First-principles data

Calculations on P hopping along Si⁰-Si²⁺-O at a Si(110)/SiO2 interface, model A (entry 40: Si-Si 2.33 Å, Si-O-Si 145°) with PET-MAD (a learned potential) yield a hopping barrier of 0.46 eV. Calculations on the As-doped a-Ti0.33(Si,Ge)0.67/Si0.5Ge0.5 contact (sample 3, dopant on Ge site 3 in plane 2, with 1 Ge and 3 Si neighbors) with r2SCAN (VASP, relaxed) yield a segregation energy ΔE_seg vs. bulk of -0.67 eV, a change in electron Schottky barrier height of -0.579 eV and a volume expansion caused by the dopant of -1.82 Å3. Calculations on a Σ3(111) tungsten grain boundary in its second configuration, with the compressed atomic site left vacant with HSE06 (our DFT code, on a learned potential's structure, coarse mesh) yield a mean segregation energy ΔE_seg per point defect of -4.81 eV. Calculations on model 2 of the (10-14) boundary between Ru grains with the most tightly packed atom removed with r2SCAN (VASP, on a learned potential's structure, cutoff ev: 450, mesh ang: 32, semicore: True) yield a mean segregation energy ΔE_seg per point defect of -2.30 eV and an interfacial energy of the grain boundary of 2.213 J/m^2. With HSE06 + SOC, we obtain for the Al_Si defect coordinated to 2 Co and 3 Si at site 4 in plane 2 of Si/a-Co0.50Si0.50 junction sample 1 a segregation energy ΔE_seg vs. bulk of -1.45 eV and a change in electron Schottky barrier height of 0.000 eV. With HSE06 hybrid DFT, we obtain for O hopping along Si⁰-Si²⁺-O at a Si(001)/SiO2 interface, model A (entry 35: Si-Si 2.37 Å, Si-O-Si 142°) at +2.0% strain an energy after the jump minus energy before of 5.48 eV. Calculations on oxygen on +4%-strained Pt_ML/Pd(111) with r2SCAN (VASP, free layers: 2, k points: 12, layers: 4) yield an O adsorption energy at 1/4 ML coverage of -1.66 eV, a ΔE_ads(O, 1/4 → 1/2 ML) of -1.05 eV and a ΔE_ads(O, 1/2 → 1 ML) of 0.03 eV. Calculations on the C-doped Mo Σ3(111) GB (substitution at the open site) with r2SCAN (CP2K, on a learned potential's structure, mesh ang: 28, transmission mesh ang: 130) yield a specific grain boundary resistance of 1.178 fΩ m².